| Crystal | System | Functional | Remark | NQCC C_Q for ¹⁷O [MHz] |
|---|---|---|---|---|
| amorphous InGaZnO4 | O atom (bonded to 2 In and 1 Ga; 3.74 Å from the defect) at an O vacancy (charge 0; the missing O was bonded to 1 Ga and 3 Zn; nearest metals Ga at 1.5 Å, Zn at 1.5 Å, Zn at 2.6 Å, Zn at 2.7 Å and Ga at 3.6 Å) | LAK on r2SCAN geometries | such values missed their lab check; a learned potential made the glass | 4.84 |